First-principles data

Formula	System	Theory	Remark	⁷¹Ga C_Q [MHz]
low-density amorphous InGaZnO4 (4.75 g/cm³)	Ga atom (bonded to 4 O; to 5 O without the defect; 2.03 Å from the defect) at an O vacancy (charge 0; the missing O was bonded to 3 In and 1 Ga; nearest metals In at 2.0 Å, Ga at 2.0 Å, In at 2.2 Å, In at 2.5 Å and Zn at 3.5 Å)	LAK on r2SCAN geometries	such values missed their lab check; a learned potential made the glass	11.3